First-principles data

- bare W(110) surface, surface W atom (bonded to 10 W, and to Cl of the adsorbate; level with the adsorbate-free surface's top heavy atom; one of 3 alike) beside reacted TaCl5 (split into Cl4Ta (on W) and Cl (on W)), areal coverage of 0.88 per square nanometer: PBEsol ΔSCF on r2SCAN+rVV10 geometries (remark: its lab check passed, but had no case like this; other products may be lower) core-level W 4f7/2 binding energy (from the Fermi level, calibrated to one measured line) 31.24 eV, core-level W 4f7/2 binding-energy shift (relative to the substrate's own line) -0.15 eV